DFT results

Crystal, System, Functional, Remark, Result, measured
Heusler VGaFe2, under biaxial strain of -1.5% in the (001) plane, HSE06, without LO-TO splitting, highest optical phonon frequency at Γ 348 cm⁻¹, -
chalcopyrite copper gallium selenide, -, r²SCAN, -, a-axis lattice constant 5.610 Å; c-axis lattice parameter 11.10 Å; crystallographic density Dx 5.536 g cm⁻³; mean NN distance 2.415 Å; mean bond length at the Se site for 4-fold coordination 2.421 Å, "a = 5.614, c = 11.03 Å (chalcopyrite, 298 K), density = 5.57 g/cm³ (chalcopyrite, X-ray density, X-ray diffraction)"